r2SCAN meta-GGA gives InAgHf (No. 59) a real relative permittivity (n² − k²) at 633 nm of 3.3 and an imaginary part of the dielectric constant at a wavelength of 633 nm of 16.
r2SCAN meta-GGA gives TiAg<sub>2</sub>BaS<sub>4</sub> (No. 23) an E(VB) − E(VB−1) of 1.58 eV.
r2SCAN+U gives CaMnSiO4(OH) (P212121) an electron effective mass for density of states calculations of 1.6 m0, a conduction band effective density of states N<sub>c</sub> at 300 K of 5e+19 cm⁻³, a spacing of the two lowest conduction bands in the spin channel of the CBM of 0.00 eV, an energy distance to the bottom of the conduction band of opposite spin of 1.46 eV, a hole effective mass of 1.8 m0 and a m*<sub>DOS</sub>,h of 1.1 m0.
r2SCAN+rVV10 gives PbTlTeI (No. 160) a number of 6s electrons per thallium atom in filled states of 1.9, a Tl 6s-band center vs. VBM (occupied states) of -5.13 eV, a number of 6p electrons per thallium atom in filled states of 1.0, a number of 6s electrons per lead atom in filled states of 2.0, a Pb 6s-band center vs. VBM (occupied states) of -7.73 eV and a number of 6p electrons per lead atom in filled states of 1.7.
r2SCAN meta-GGA predicts that ZnRu<sub>2</sub>V (No. 225) has a ΔE<sub>f</sub> of -0.29 eV per atom.
r2SCAN+rVV10 predicts that EuKI<sub>3</sub> (No. 63) has a net magnetization of 1.40 Bohr magnetons per atom.
r2SCAN meta-GGA predicts that Ta<sub>5</sub>LaK<sub>2</sub>O<sub>15</sub> (No. 127) has a computed band gap E<sub>g</sub> of 3.10 eV.
r2SCAN shifted to the HSE06 gap gives Cd<sub>2</sub>KAtO<sub>6</sub> (No. 146) an ordinary index n<sub>o</sub> at 589 nm (E ⊥ c) of 2.19 and a refractive index n in the crystallographic c direction at λ = 589 nm of 2.17.
r2SCAN+rVV10 gives Bi<sub>2</sub>CdMgLi<sub>2</sub> (No. 115) a V/N of 26.0 Å³/atom.
r2SCAN meta-GGA predicts that TaCaSr<sub>2</sub>O<sub>6</sub> (No. 12) has a net magnetization of 0.081 T and a spin polarisation P(E<sub>F</sub>) of -100 %.
r2SCAN meta-GGA gives GaZn<sub>2</sub>NiSr (No. 44) a worst-axis resistivity scaling figure of merit ρ<sub>0</sub> × λ of 20.2 ×10⁻¹⁶ Ω m².
r2SCAN meta-GGA predicts that Ca<sub>3</sub>BCNCl<sub>2</sub> (No. 62) has a dE_g/dP of -25.3 meV/GPa, a computed volumetric deformation potential of the energy gap of 1.47 eV, a computed direct band gap deformation potential ∂E<sub>g</sub>,dir/∂ln V of 1.47 eV and an inverse volume compressibility of 58.1 GPa.